Computed values

HfSe in Pnma, orthorhombic | r2SCAN | volume: 19.8 Å³/atom
Co2AlGe(331) surface in Fm-3m, cubic | r2SCAN | work function: 4.46 eV
NiNb3S6 in P6322, hexagonal | r²SCAN+rVV10 | largest atomic moment: 1.18 μB | magnetisation: 0.00 T | size of the spin polarisation at Fermi level: 0.00 % | lead of parallel spins over the best other order: -15 meV per magnetic atom
ilmenite-type LiAsO3(0001) surface in R-3, rhombohedral | r2SCAN | surface energy: 0.29 J/m2